{"formula": "Li₂MgS₄Si", "sg": "I4̄2m, no. 121", "xc": "r2SCAN", "theoretical density [g/cm3]": 2.02, "energy relative to competing phases [meV atom⁻¹]": 14, "cohesive energy Ec [eV atom⁻¹]": 4.00}
{"formula": "sodium molybdenum oxide (NaMoO₃)", "sg": "Pm3̄m, no. 221", "xc": "r2SCAN", "remark": "the magnetic order is undecided", "magnetization M [μB/atom]": 0.0}
{"formula": "KGeH3", "sg": "Cm", "xc": "HSE06", "calculated Eg^dir [eV]": 3.64}
{"formula": "scandium gold beryllium silicide (Sc₃AuBe₃Si₂)", "sg": "P6̄2m, no. 189", "xc": "PBEsol", "ρ(300 K) for 8 nm × 8 nm wire [μΩ cm]": 24.5}
{"formula": "PtInGa intermetallic", "sg": "F4̄3m, no. 216", "xc": "PBE", "E_f [eV atom⁻¹]": -0.5}
{"formula": "B₂F₇Rb", "sg": "C2/c, no. 15", "xc": "r²SCAN, of the electrons alone, at long wavelengths", "birefringence": 0.014, "optical index n": 1.313}
{"formula": "cesium thallium tungsten oxide (Cs₃Tl₃WO₆)", "sg": "R3, no. 146", "xc": "r2SCAN", "theoretical density [g/cm3]": 7.62, "energy relative to competing phases [meV atom⁻¹]": 100, "cohesive energy Ec [eV atom⁻¹]": 4.15}
{"formula": "FI₂KO₅", "sg": "Pc, no. 7", "xc": "r²SCAN+rVV10", "remark": "without LO-TO splitting", "ω_max(Γ) [cm-1]": 858}